Calculated properties

## tetragonal W4Al intermetallic (I4/m, No. 87)
r2SCAN results
elastic shear modulus: 134 GPa
elastic modulus (E): 345 GPa